{"compound": "CoSi2", "space_group": "#225", "system": "Pd at the Co position", "method": "RPBE", "remark": "not checked against measurements", "formation energy relative to that of Pd's most stable site (extreme Co-rich limit, where a native defect costs no energy) [eV]": 0.00, "formation energy relative to that of Pd's most stable site (extreme Si-rich limit, where a native defect costs no energy) [eV]": 0.00, "formation energy relative to that of Pd's most stable site (chemical potentials midway between their two extremes) [eV]": 0.00}